Simulation summary

| Crystal | Symmetry | System | Theory | Remark | Result |
|---|---|---|---|---|---|
| BaAu<sub>2</sub>Sn<sub>2</sub> | P4/nmm, no. 129 | geometry optimized at the r²SCAN level | r2SCAN with spin–orbit coupling | - | G/A (ballistic) across (001) 0.262 ×10¹⁵ S/m²; G/A (ballistic) across (100) 0.519 ×10¹⁵ S/m²; G/A (ballistic) across (110) 0.506 ×10¹⁵ S/m²; G/A (ballistic) across (101) 0.499 ×10¹⁵ S/m²; G/A (ballistic) across (111) 0.494 ×10¹⁵ S/m² |
| tin incorporated at one lattice site of the silicon plane that terminates the (112) surface of tetragonal MoSi<sub>2</sub> | - | - | rev-vdW-DF2 | - | vertical position of Sn above the clean surface's outermost atoms 0.70 Å; deviation of the tin atom from the regular lattice position 0.73 Å; Sn–Si NN distance 2.85 Å; Sn–Mo NN distance 2.89 Å; atoms-in-molecules (AIM) charge of tin 0.29 e; maximum atomic displacement d<sub>max</sub> in the host 0.14 Å |
| h-BN | P6<sub>3</sub>/mmc, no. 194 | K substituting for B, dopant-favourable growth limit, (Δμ_K, Δμ_B) = (0, -1.77) eV with respect to the elements | r2SCAN+rVV10 with HSE06 band edges | not checked against measurements | E<sub>f</sub>(q = -2, E<sub>F</sub> = E<sub>VBM</sub>) 12.89 eV |
| Co_4/TiC(100) (clean surface) | - | most stable structure located, not reacted with the substrate | r2SCAN+rVV10 | this method missed its lab check; rests on an intact structure that is metastable against reacting with the surface | E<sub>b</sub> = [n E<sub>adatom</sub>/slab − E<sub>cluster</sub>/slab − (n − 1) E<sub>slab</sub>]/n 0.88 eV; energy cost of splitting off one atom as an isolated adatom 1.44 eV; per-atom atomisation energy of the adsorbed cluster into gas-phase atoms, leaving the clean slab 3.84 eV; splitting energy into 2-atom + 2-atom adsorbed clusters 1.76 eV |
| H2O adsorbed on Si(111), with one F on each top Si atom | - | coverage 0.87 per nm², intact | HSE06-D3//r2SCAN+rVV10 | not checked against measurements; an idealized termination | E<sub>ads</sub> (negative for stable adsorption) -0.18 eV |
| polar orthorhombic HfO<sub>2</sub> containing Si on 3.12% of cation sites and uncompensated V_O on 3.12% of O sites | - | zero stress, one Hf<sub>31</sub>SiO<sub>62</sub> special quasirandom structure (SQS) | GGA-PBEsol | not checked against measurements | Hill-averaged bulk modulus 210 GPa; shear modulus (Voigt–Reuss–Hill average) 106 GPa |
| polar orthorhombic (Pca21) Hf0.5Zr0.5O2 with Te on 12.5% of the cation sites | - | stress-free, one quasi-random Hf14Zr14Te4O64 cell, uniform polarization reversal with oxygen crossing the cation planes, through Pbcm | r2SCAN+rVV10 | - | V/N<sub>cation</sub> at the transition state 33.87 Å^3; theoretical E<sub>g</sub> (at the transition state) 3.6 eV |
| Ta | Im-3m, no. 229 | silicon atoms randomly occupying tantalum lattice sites, N<sub>defects</sub>/N<sub>sites</sub> = 12.0/100 | r2SCAN on PBEsol geometries | - | approximate Ta share of the projected DOS at the Fermi level 100 %; approximate Si share of the projected DOS at the Fermi level 0.0 % |
| Mo(CO)₂⁻ + NH₃⁺ ion-pair channel of gas-phase Mo(CO)₂(NH₃) under electron impact | - | - | CCSD(T)//ωB97X-D3(BJ) | not checked against measurements; some of this molecule's thresholds have a large triples correction; a ground state's spin is unsure | thermochemical threshold E<sub>th</sub>(0 K) 10.05 eV |
| electron-induced heterolytic dissociation (CF<sub>3</sub>CO)<sub>2</sub>O → CF<sub>3</sub>CO<sub>2</sub>⁻ + CF<sub>3</sub>CO⁺ in the gas phase | - | parent molecule: trifluoroacetic anhydride | B2GP-PLYP-D3(BJ)//ωB97X-D3(BJ) | not checked against measurements | thermochemical threshold E<sub>th</sub>(0 K) 7.98 eV |
| tetragonal ZrO<sub>2</sub>:La,Nb (P42/nmc, 6.25% La and 6.25% Nb relative to all cations) | - | zero stress, one Zr<sub>28</sub>La<sub>2</sub>Nb<sub>2</sub>O<sub>64</sub> special quasirandom structure (SQS) | GGA-PBEsol | not checked against measurements | theoretical E<sub>g</sub> (counting any defect levels) 3.3 eV |
| silicon-rich hydrogenated amorphous silicon nitride (SiN:H) with 13% H (modelled as Si52N56H16) | - | reaction Si-N + H2O → Si-OH + H-N of one molecule with one Si-N bond, lowest found in a search over such bonds | PBE0-D3(BJ) on r2SCAN+rVV10 geometries | barely checked against measurements; the glass is a bond-switching model; probably about 0.2 eV too low, to judge by coupled cluster on molecules | TS energy (relative to the isolated molecule and bare glass) -0.15 eV |